r²SCAN gives orthorhombic SrMnOS [Pnma] an electron density of states mass of 0.49 m_e, an effective density of conduction states at 300 K of 8.7e+18 per cm³, a distance to the next conduction band of its spin of 0.02 eV, a hole mass of 7.2 m_e, a hole density of states mass of 9.8 m_e and an effective density of valence states at 300 K of 7.7e+20 per cm³.
r²SCAN gives Y8P3SeS4 [R-3m] an absorption of a small sphere in water (400 to 700 nm) of 23 μm²/μm³ and an absorption of a small sphere in water (700 to 1350 nm) of 21 μm²/μm³.
r²SCAN gives tetragonal Mg3Pt12Cu [P4/mmm] a resistivity times mean free path along worst axis of 9.37 ×10⁻¹⁶ Ω m².
r2SCAN shifted to the HSE06 gap predicts that cubic MgAgP [F-43m] has a direct absorption at 589 nm of 11 per μm and an efficiency of an ideal solar cell 0.5 μm thick by direct absorption of 23.3 %.
r²SCAN predicts that Gd2SnS5 [Pbam] has a gap slope with pressure of 5.1 meV/GPa, a calculated gap slope with log volume of -0.41 eV, a calculated least direct gap slope with log volume of -0.78 eV, a log moment slope with log volume of 0.01 and a hydrostatic bulk modulus of 80.8 GPa.
r²SCAN predicts that monoclinic Au2InGaO6 [C2/c] has an electrons per atom (filled shells, Ga 4s) of 0.5, a band centre from the valence band top (filled shells, Ga 4s) of -6.43 eV, an electrons per atom (filled shells, Ga 4p) of 0.7, a band centre from the valence band top (filled shells, Ga 4p) of -4.42 eV, an electrons per atom (filled shells, O 2p) of 4.9 and a band centre from the valence band top (filled shells, O 2p) of -3.40 eV.
r²SCAN predicts that cubic antiperovskite Ca3AuN has a states at the Fermi level of 0.49 per eV per atom.
r2SCAN shifted to the HSE06 gap gives monoclinic TlY(SeO4)2 [C2/m] a refractive index at long wavelengths of 1.71, an electronic permittivity of 2.92, a refractive index at 589 nm of 1.73, a birefringence at long wavelengths of 0.039, a birefringence at 589 nm of 0.041 and a Abbe number of 42.
r2SCAN+rVV10 predicts that trigonal K3AtBr2 [P-3m1] has an energy above hull of 9 meV/atom, a density of 3.50 g/cm³ and a formation energy with spin-orbit coupling of -1.766 eV/atom.
r²SCAN gives orthorhombic Ca4Ga3Ge [Pmm2] (remark: metallic, and in good metals electrons carry most of the heat) a bulk over shear modulus of 1.46, a longitudinal sound speed of 4.83 km/s, a transverse sound speed of 2.89 km/s, a mean sound speed of 3.20 km/s, a Debye temperature of 322 K and a minimum lattice thermal conductivity of 0.67 W/(m K).
r2SCAN+U gives tetragonal CuMg14NiO16 [P4/mmm] a mean electron effective mass of 4.10 m_e.
r2SCAN+rVV10 gives C14H14N4O3S [P21] a distance to the next valence band of 0.00 eV.
r2SCAN+rVV10 gives monoclinic CH6BeBr3P [Pc] an energy above hull of 0.0 meV/atom, a cohesive energy of 3.29 eV/atom and a density of 2.62 g/cm³.
r2SCAN shifted to the HSE06 gap gives trigonal PaNpVO6 [P-31c] a refractive index at long wavelengths of 2.25, an electronic permittivity of 5.08, a refractive index at 589 nm of 2.41, a birefringence at long wavelengths of 0.089, a birefringence at 589 nm of 0.089 and an onset of direct absorption at 1 per μm of 2.50 eV.
r2SCAN+rVV10 gives rhombohedral HoInTe2 [R-3m] an interband ε2 (0.5 eV) of 0.00, an interband ε2 (0.75 eV) of 0.01, an interband ε2 (1 eV) of 0.00, an interband ε2 (1.25 eV) of 0.04, an interband ε2 (1.5 eV) of 0.20 and an interband ε2 (2 eV) of 2.4.
r²SCAN predicts that hexagonal La3RhSn5 [P-62m] has a states at Fermi level with spin-orbit coupling of 0.74 per eV per atom.